When migration of the Hf_Ga–v_Ga pair in zinc blende GaAs [F-43m, No. 216] (path: the lowest for long-range travel, charge -2) is calculated with r²SCAN (remark: a rival form or path lies close; this method missed its lab check), the volume of migration, defined as +∂E_m/∂p is 1.9 Å3, the dE_m/dε for in-plane biaxial strain, (001) plane (ε > 0 in tension, min. over orientations) is -53 meV/%, the dE_m/dε for in-plane biaxial strain, (001) plane (ε > 0 in tension, max. over orientations) is 41 meV/%, the smallest signed change in migration barrier per unit tensile strain over all orientations, uniaxial stress along [110] is -37 meV/% and the maximum strain derivative of the migration barrier over orientations, uniaxial stress along [110] (tensile strain positive) is 43 meV/%. When the reaction O-H* + Si(NCO)4 → O-Si(NCO)3* + HNCO (first ligand exchange) on hydroxylated α-Al2O3(0001) (15.3 bridging OH nm⁻²) (slab area 1.37 nm² per cell) is calculated with HSE06-D3(BJ)//r2SCAN+rVV10 (remark: not checked against measurements), the reactant E_ad (negative for exothermic adsorption) is -1.04 eV, the ΔE_rxn (separated reactants → separated products) is -0.79 eV, the energy of the separated products relative to the separated reactants for the best site identified is -1.21 eV, the relative energy of the adsorbed product state before desorption (separated reactants = 0) is -1.43 eV and the desorption energy E_des of the gaseous product is 0.64 eV.